Simulation summary

Formula  Symmetry  System  Method  Remark  Result
PbTaAsO₆  P312  -  PBE  -  CBM effective mass 0.52 m₀
ScAuO₂ (scandium gold oxide)  R-3m  at 10 GPa  PBEsol  -  compression modulus 194 GPa
InGaNAs  R3m  +3.38% shear strain between [0001] and [1-100]  PBEsol  -  theoretical bandgap 0.00 eV
In₆Se₅S  Cm  -  PBE+D3(BJ)  -  E_f -0.50 eV per atom
SrAl₂TiO₆ (strontium aluminum titanium oxide)  R32  -  MACE-MPA-0 (machine-learned potential)  -  mean atomic volume 10.4 A^3/atom
HgSnSb2Te5  P3m1  on the lattice of HgGeSb2Te5  rev-vdW-DF2  -  mean distance to the closest neighbouring atom 3.044 Å; mean bond length between the Sn site and its 6 nearest neighbours 3.105 Å
TiTaCN  P4/mmm  -  PET-MAD-S 1.6 (machine-learned potential)  -  E_f -1.30 eV per atom
SrCaFeNbO₆  F-43m  -  SCAN  -  net magnetic moment μ 0.10 μ_B/atom
TaSSe  P-6m2  -  LDA  -  density of electronic states g(E) within roughly 0.2 eV on either side of the Fermi level 0.804 states/eV per atom
rhombohedral BiAlO₃  R3c  -  PBE  -  CBM effective mass 0.42 m₀
SbNbO₄  Cmmm  -  revPBE  doubtful: it includes the strain energy of another functional's geometry  E_f -1.76 eV per atom
TiMo3N4  P-6m2  +1% biaxial strain in the (11-20) plane  r²SCAN  -  lattice strain perpendicular to the (11-20) planes -0.597 %
CdHgSeTe  P3m1  -  PBE+D3(BJ)  -  E_f -0.29 eV per atom
Fe₂CuNi₅ intermetallic  Pmmm  -  SevenNet-0 (machine-learned potential)  -  E_f 0.02 eV per atom
CuCl₂ (copper chloride)  -  two-dimensional structure, uniaxial strain of -1.5% in the sheet plane, transverse to the shortest primitive vector  PBEsol+U  doubtful: it relaxed to a cell whose proportions differ from the given one's by over 8%  net magnetic moment μ 0.33 μ_B/atom
Ge₃Si₃N₈  R-3m  +2.4% axial strain in the [0001] direction  PBEsol  -  mean atomic volume 9.2 A^3/atom
Re2SSe3  P-3m1  -  PBE  doubtful: it includes the strain energy of another functional's geometry  E_f -0.10 eV per atom
YSc₂AlN₄ (yttrium scandium aluminum nitride)  I-4m2  -  PET-OMAD-S (machine-learned potential)  without LO-TO splitting  top zone-centre optical mode 629 cm-1
CdSnMoO₆ (cadmium tin molybdenum oxide)  P312  -  LAK  -  theoretical direct band gap 2.538 eV
NbWTe4  -  sheet  PBEsol  -  mean distance to the closest neighbouring atom 2.724 Å; geometric thickness (center to center of the outermost atoms) 3.830 Å; cell parameter a 3.526 Å; cell parameter along the b axis 6.112 Å; mean bond length between the Nb site and its 6 nearest neighbours 2.773 Å
GeTaVS₆  -  two-dimensional structure, εyy = +6%, other strain components zero, y in-plane and ⊥ shortest lattice vector  PET-OMAD-S (machine-learned potential)  -  energy difference ΔE with respect to the unstrained lattice 15.58 meV/atom; in-plane uniaxial stress (+ tensile, − compressive) 3.105 N/m
RuCoNi2  R-3m  -  PET-OMat-S (machine-learned potential)  -  mean atomic volume 11.8 A^3/atom
rorisite (CaFCl)  -  -  AM05  -  CBM effective mass 0.78 m₀
TiNiSi₂ (titanium nickel silicide)  P4/mmm  -  PBEsol  -  E_f -0.60 eV per atom